orthorhombic CuPtSn8 in No. 21 was studied in DFT (PBEsol), where its volume per atom equals 23.4 Å3/atom.
monoclinic ordered PbSe0.8Te0.2 in No. 12 (+1.5% [001] uniaxial strain, lateral dimensions fixed) was studied in vdW-DF3-opt1, where its calculated minimum direct energy gap equals 0.485 eV.
Within vdW-DF-cx, orthorhombic Nb3CuAu2Zn6 in No. 65 is found to have a DOS near E_F (about ±0.4 eV) of 0.410 states/eV per atom.
Within DFT (PBEsol), Sc3In3Al2N8 in P2/m (-3% uniaxial strain along [010]) is found to have a calculated E_g of 1.81 eV.
Within DFT (PBEsol), SrCuO2 in Cmcm (remark: doubtful) is found to have a highest Gamma-point phonon wavenumber of the calculated cell of 554.0 cm⁻¹.
monoclinic BaCaLaNbO6 in No. 8 was studied in r2SCAN meta-GGA, where its relative permittivity ε_r (electronic contribution, averaged over directions) equals 4.425 and its zero-frequency electronic refractive index (directional average) equals 2.103.
Within r2SCAN meta-GGA, orthorhombic CsMgAuS2 in No. 67 (remark: without LO-TO splitting) is found to have a highest phonon wavenumber at q = 0 (without LO–TO splitting) of 376 cm⁻¹.
cubic Nb3CrC4 in No. 221 (-2% isotropic strain within the (001) plane) was studied in PET-OMat-S (machine-learned potential), where its lowest zone-center optical phonon frequency (negative if imaginary) equals -53.79 cm⁻¹.